Calculated properties

PBEsol on r2SCAN+rVV10 geometries gives defective SrTiO3 in the perovskite structure with 1 O vacancy and 2 Sr-site Na per 4 f.u. (most stable configuration found, fully relaxed, monoclinic Cm, pseudocubic a ≤ b ≤ c) (remark: not checked against measurements) a ⟨Z*aa⟩ of Na of 1.05 e, an average Born effective charge of Na along the b axis of 1.02 e, an average dynamical effective charge of sodium in the c direction of 1.16 e, a ⟨Z*aa⟩ of Sr of 2.44 e, an average Born effective charge of Sr along the b axis of 2.65 e and an average dynamical effective charge of strontium in the c direction of 2.53 e.